Within HSE06 on r2SCAN geometries, a Ga atom (bonded to 5 O at 1.85 to 2.05 Å) in amorphous InGaO_x (In/Ga = 1/2) (quenched structure 6, no defects) (remark: such values missed their lab check; a learned potential made the glass) is found to have a C_Q (e²qQ/h) of ⁷¹Ga of 13.6 MHz.
A Ga atom (bonded to 5 O; to 4 O without the defect; 2.26 Å from the defect) at interstitial H (charge -1; as a hydroxyl; nearest metals Ga at 2.3 Å, Ga at 2.3 Å, Zn at 2.8 Å, Zn at 3.0 Å and In at 3.0 Å) in amorphous 1:2:1 indium-gallium-zinc oxide was studied in r2SCAN meta-GGA (remark: such values missed their lab check; a learned potential made the glass; metals trap two of the electrons, and in HSE06 such forms are almost never as stable as charge +1; includes a lasting rearrangement of the glass), where its C_Q (e²qQ/h) of ⁷¹Ga equals -12.8 MHz and its η_Q equals 0.33.
A Ga atom (bonded to 4 O; 3.79 Å from the defect) at an O vacancy holding two H (charge +2; as one H on metal and a hydroxyl; the missing O was bonded to 2 Ga and 1 Zn; nearest metals Ga at 1.9 Å, Ga at 1.9 Å, Ga at 3.5 Å, Zn at 3.8 Å and Ga at 3.8 Å) in amorphous GaZnO_x (Ga/Zn = 1/1) was studied in LAK on r2SCAN geometries (remark: such values missed their lab check; a learned potential made the glass; includes a lasting rearrangement of the glass), where its C_Q (e²qQ/h) of ⁷¹Ga equals -14.5 MHz.
Within r2SCAN meta-GGA, a Ga atom (with a share of the trapped electrons; neighbours O at 1.87, 1.97 and 2.02 Å; nearest metal Ga at 2.54 Å; 1.38 Å from the defect) at an O vacancy holding one H (charge -1; as H on metal; the missing O was bonded to 2 Ga and 1 Zn; nearest metals Ga at 1.4 Å, Ga at 1.8 Å, Zn at 2.8 Å, Ga at 3.2 Å and Ga at 3.3 Å) in amorphous Ga-Zn oxide (Ga:Zn = 5:1) (remark: such values missed their lab check; a learned potential made the glass; metals trap two of the electrons) is found to have a C_Q (e²qQ/h) of ⁷¹Ga of -25.1 MHz and a η_Q of 0.64.
A Ga atom (bonded to 4 O; to 5 O without the defect; 2.77 Å from the defect) at interstitial H (charge -1; as H on metal; nearest metals Ga at 1.6 Å, Zn at 2.4 Å, Ga at 2.8 Å, Zn at 2.9 Å and Ga at 3.0 Å) in amorphous In-Ga-Zn oxide (In:Ga:Zn = 1:4:1) was studied in HSE06 on r2SCAN geometries (remark: such values missed their lab check; a learned potential made the glass; usually not the lowest form at this charge), where its C_Q (e²qQ/h) of ⁷¹Ga equals -18.9 MHz.
Within HSE06 on r2SCAN geometries, a Ga atom (bonded to 4 O at 1.80 to 1.94 Å) in amorphous In-Ga-Zn oxide (In:Ga:Zn = 1:3:6) (defect-free, quenched sample 6) (remark: such values missed their lab check; a learned potential made the glass; the sign means little, as η is near 1) is found to have a C_Q (e²qQ/h) of ⁷¹Ga of 25.6 MHz.
A Ga atom (bonded to 4 O at 1.82 to 1.89 Å) (the 3rd highest in coupling of 4 such) in amorphous InGaO_x (In/Ga = 1/5) (quenched structure 4, no defects) was studied in HSE06 on r2SCAN geometries (remark: such values missed their lab check; a learned potential made the glass; the sign means little, as η is near 1), where its C_Q (e²qQ/h) of ⁷¹Ga equals 14.1 MHz.
A Ga atom (bonded to 4 O; 3.14 Å from the defect) at interstitial H (charge -1; as H on metal; nearest metals Ga at 1.6 Å, Zn at 1.7 Å, Zn at 2.8 Å, Ga at 3.1 Å and Zn at 3.4 Å) in amorphous Ga-Zn oxide (Ga:Zn = 1:2) was studied in HSE06 on r2SCAN geometries (remark: such values missed their lab check; a learned potential made the glass; usually not the lowest form at this charge; includes a lasting rearrangement of the glass), where its C_Q (e²qQ/h) of ⁷¹Ga equals 20.3 MHz.